DFT results

Zn/Ge co-doped rocksalt GaN with 12.5% Zn and 12.5% Ge on the cation sites, stress-free, one quasi-random Ga36Zn6Ge6N48 cell by r²SCAN+rVV10 (remark: this method missed its lab check) → energy relative to the wurtzite-type (B4) structure 812.3 meV per formula unit